Calculated properties

## rhombohedral Sb2Se3 in R-3m, electrons
r2SCAN + SOC results
remark: The undoped crystal's own electrons and holes change the coefficient by 10 μV/K or more up to 10¹⁸ per cm³ at 300 K, up to 10¹⁹ at 600 K and up to 10¹⁹ at 900 K, and the second set's often at heavier doping and lower temperature too. Those values, of which some even have their sign reversed, hang on the gap, and on giving electrons and holes the same relaxation time. r2SCAN usually makes a gap too narrow. HSE06 gives these bands a gap of 0.19 eV
peak τ-scaled power factor σS²/τ at 300 K under the constraint abs(S) ≥ 100 μV K⁻¹: 1.5 ×10¹⁰ W/(m K² s)
peak τ-scaled power factor σS²/τ at 600 K under the constraint abs(S) ≥ 100 μV K⁻¹: 10 ×10¹⁰ W/(m K² s)

## O1-nickel dioxide, holes
HSE06 + SOC results
Seebeck coefficient S at T = 300 K and doping concentration 1e+18 cm⁻³: 751 uV/K
Seebeck coefficient S at T = 300 K and doping concentration 1e+19 cm⁻³: 552 uV/K
Seebeck coefficient S at T = 300 K and doping concentration 1e+20 cm⁻³: 354 uV/K
Seebeck coefficient S at T = 300 K and doping concentration 1e+21 cm⁻³: 158 uV/K

## Cs2AgBiCl6 double perovskite in Fm-3m, on the r2SCAN+rVV10 structure
G0W0 from r2SCAN, plus r2SCAN's shift by spin-orbit coupling results
calculated lowest direct bandgap: 3.74 eV

## bilayer with BiBrTe on top of tin disulfide
r2SCAN+rVV10 with HSE06 band edges results
conduction band discontinuity ΔEc (positive if higher in BiBrTe): 0.255 eV

## Ti₅MnFe₄ in P4/mmm, #123
r2SCAN + SOC results
anisotropy constant K: -0.030 MJ/m³
magnetic anisotropy energy (MAE): -0.024 meV per magnetic atom

## CaMnO2 in R-3m
r2SCAN + SOC results
orbital moment per Mn atom for M ∥ [0.50 1 −0.03]: 0.002 μ_B
orbital magnetic moment of manganese with spins along [122]: 0.002 μ_B

## zinc oxide in P6₃mc, #186
r2SCAN + SOC results
remark: The undoped crystal's own electrons and holes change the coefficient by 10 μV/K or more up to 10¹⁸ per cm³ at 900 K, and the second set's often at heavier doping and lower temperature too. Those values hang on the gap, and on giving electrons and holes the same relaxation time. r2SCAN usually makes a gap too narrow. HSE06 gives these bands a gap of 2.45 eV
intrinsic carrier density at 600 K: 6.2e+14 cm⁻³

## SrTeS₃ in Pna2₁, #33
r2SCAN+rVV10 results
one-dimensional r.m.s. amplitude of vibration of strontium atoms at 0 K: 0.051 Å
one-dimensional r.m.s. amplitude of vibration of tellurium atoms at 0 K: 0.040 Å
one-dimensional r.m.s. amplitude of vibration of sulfur atoms at 0 K: 0.061 Å

## Li₃AuO₂ in P4₂/mnm, #136, 197Au Mössbauer spectroscopy
r2SCAN meta-GGA results
ΔEQ(Au): -5.28 mm/s
EFG Vzz (Au): -49.8 ×10²¹ V/m²
Au-site field-gradient asymmetry parameter: 0.07

## cubic rubidium oxide (100)/silicon carbide (100) [F4̄3m] interface
r2SCAN+rVV10 results
minimum interfacial distance: 2.95 Å

## TlScS₂ in P6₃/mmc, #194
HSE06 + SOC results
ratio of electrical conductivity to relaxation time at 600 K without doping: 3.7e-05 ×10¹⁸ per Ω m s

## gallium(II) sulfide in P6̄m2, #187, holes
r2SCAN + SOC results
Seebeck coefficient S at T = 600 K and doping concentration 1e+21 cm⁻³: 57 uV/K